DFT results

| Compound | Space group | Functional | EFG Vzz (Pt) [×10²¹ V/m²] | EFG asymmetry parameter η at the Pt site |
|---|---|---|---|---|
| hexagonal Zr3PtCu2Al3 | P-62m | r²SCAN | -12.9 | 0.00 |